compound	space group	theory	remark	result
VFeCoIn intermetallic	#216	DFT-PBEsol	not the ground state	C12 181.1 GPa; C44 68.06 GPa; largest on-site spin moment 0.781 μB; ν$_{VRH}$ 0.396; v$_L$ (polycrystal) 5.316 km s⁻¹; polycrystalline shear wave velocity 2.211 km s⁻¹
PdNiIn3	P3m1	PET-OMat-S (machine-learned potential)	-	lowest zone-center optical phonon frequency (negative if imaginary) 88.05 cm-1